Computed values

Q: What does DD-r2SCAN + one-dimensional multiphonon theory with HSE06 coupling give for N incorporated on the O sublattice (N_O) in polar orthorhombic hafnium dioxide (Pca2_1, No. 29) (on the O site with 3 Hf neighbours at a mean 2.10 Å, net spin 1 μB at charge +2 and 0 μB at charge +1, in a metastable form at charge +2) (remark: from an extrapolated curve; other routes probably dominate; such values missed their lab check badly, and real capture can be far faster)?
A: The direct multiphonon capture cross-section at 300 K (hole capture at charge +1) is 3.6e-19 cm².

Q: What does HSE06 + one-dimensional multiphonon theory give for Zn on Ga's site next to a vacancy of Ga in wurtzite GaN (P63mc) (net spin 3 μB at charge -1 and 2 μB at charge -2) (remark: the spin is unsure; the pair isn't bound at some charges; the carrier moves to other atoms on the way, and a lower barrier may exist; other routes probably dominate; such values missed their lab check badly, and real capture can be far faster)?
A: The direct multiphonon capture cross-section at 300 K (hole capture at charge -2) is 3.2e-21 cm², the direct multiphonon capture cross-section at 150 K (hole capture at charge -2) is 2.9e-21 cm², the direct multiphonon capture cross-section at 450 K (hole capture at charge -2) is 6.9e-21 cm², the direct multiphonon capture coefficient at 300 K (hole capture at charge -2) is 3.2e-14 cm³/s and the activation energy of the capture cross-section near 300 K (hole capture at charge -2) is 0.03 eV.